{"compound": "orthorhombic In5PS4Cl2", "space_group": "Amm2", "method": "GGA-PBE", "hole effective mass mh* harmonically averaged over directions [m₀]": 0.300}
{"compound": "SnGeO4", "space_group": "Pnc2", "system": "+3% biaxial strain in the (001) plane", "method": "r2SCAN meta-GGA", "remark": "doubtful", "hole effective mass mh* harmonically averaged over directions [m₀]": 1.800, "E_strain [meV/atom]": 22.37}
{"compound": "Li2GeMoO6", "space_group": "R-3", "method": "optB88-vdW", "hole effective mass mh* harmonically averaged over directions [m₀]": 2.075}
{"compound": "tetragonal Y2SiWO8", "space_group": "I-4", "system": "+1% uniaxial strain along [001]", "method": "GGA-PBEsol", "remark": "doubtful", "hole effective mass mh* harmonically averaged over directions [m₀]": 1.918}
{"compound": "tetragonal Rb2LiBiCl6", "space_group": "P4/mmm", "system": "on the lattice of Cs2LiBiCl6", "method": "DFT-LDA", "hole effective mass mh* harmonically averaged over directions [m₀]": 0.215}
{"compound": "tetragonal RbKBrI", "space_group": "P4/mmm", "method": "PBE+D3", "hole effective mass mh* harmonically averaged over directions [m₀]": 1.469}
{"compound": "orthorhombic Sc3TaO7", "space_group": "C2221", "system": "+1.6% biaxial strain in the (010) plane", "method": "GGA-PBEsol", "hole effective mass mh* harmonically averaged over directions [m₀]": 1.525, "E_strain [meV/atom]": 5.519, "average of the two in-plane principal stresses (tension taken as positive) [GPa]": 5.015}
{"compound": "monoclinic GeSi2N4", "space_group": "Pm", "system": "+1.2% biaxial strain in the (100) plane", "method": "GFN1-xTB (tight binding)", "hole effective mass mh* harmonically averaged over directions [m₀]": 2.003, "E_strain [meV/atom]": 3.213, "average of the two in-plane principal stresses (tension taken as positive) [GPa]": 3.657}
{"compound": "tetragonal MgAg2SiSe4", "space_group": "I-4", "method": "DFT-LDA", "remark": "doubtful", "hole effective mass mh* harmonically averaged over directions [m₀]": 0.961}
{"compound": "orthorhombic SrAl2HfO6", "space_group": "Imm2", "method": "GGA-PBEsol", "remark": "doubtful", "hole effective mass mh* harmonically averaged over directions [m₀]": 1.237}
{"compound": "NaNbO3", "space_group": "Pm-3m", "method": "vdW-DF-C09", "remark": "doubtful", "hole effective mass mh* harmonically averaged over directions [m₀]": 1.562}
{"compound": "cubic Sr2CaMoO6", "space_group": "Fm-3m", "system": "at 8 GPa", "method": "GGA-PBEsol", "remark": "doubtful", "hole effective mass mh* harmonically averaged over directions [m₀]": 1.469}
{"compound": "monoclinic HfSnO4", "space_group": "P21", "system": "on the lattice of HfTiO4", "method": "GGA-PBEsol", "remark": "doubtful", "hole effective mass mh* harmonically averaged over directions [m₀]": 2.696}
{"compound": "rhombohedral LaSc2BiO6", "space_group": "R32", "method": "GGA-PBEsol", "hole effective mass mh* harmonically averaged over directions [m₀]": 3.031}
{"compound": "rhombohedral Ba4GeSeTe4", "space_group": "R3m", "method": "GGA-PBEsol", "hole effective mass mh* harmonically averaged over directions [m₀]": 0.459}
{"compound": "hexagonal LaYH6O6", "space_group": "P-6", "system": "+1.2% biaxial strain in the (0001) plane", "method": "GGA-PBE", "hole effective mass mh* harmonically averaged over directions [m₀]": 1.051}